Calculated properties

OFR2 predicts that Sc₂Se₃ [R3̄c] has a me* of 1.10 m0. r2SCAN predicts that ordered Hg₀.₂Zn₀.₃Cd₀.₅S₀.₄Se₀.₆ [Cm] has a me* of 0.09 m0. PBEsol gives Ga₂Te₅ [I4/m] (remark: doubtful) a me* of 0.15 m0. TASK gives Mg₃HfTi₂N₆ [C2/m] (remark: doubtful) a me* of 0.46 m0. r2SCAN predicts that SrMg₂Zn₂O₅ [C2/m] has a me* of 0.33 m0. r2SCAN predicts that ordered Ba₀.₅Ca₀.₅PbSn₂O₆ [P4/mmm] has a me* of 0.26 m0. r2SCAN+rVV10 predicts that a 2D form of ordered Hf₀.₅Zr₀.₅SSe [C2/m] (1L) has a me* of 0.50 m0. N12 predicts that In4Se3S [Pm] has a me* of 0.12 m0.